Simulation summary

Within HSE06, the Hf_La-Zr_La associate in hexagonal lanthana [P-3m1] (charge +1, spin 1/2, about Cs symmetry, nucleus: La with 7 O at 2.36 to 2.79 Å, 6.49 Å from the atom with the most spin, mean of 2 alike) (remark: this charge is never the stable one; the isotropic part lacks core polarization) is found to have a lanthanum-139 principal hyperfine constant closest to zero of 13.7 MHz, a middle eigenvalue of the ¹³⁹La hyperfine interaction tensor (ordered by absolute value) of 14.3 MHz and a principal ¹³⁹La hyperfine coupling of largest magnitude of 14.7 MHz.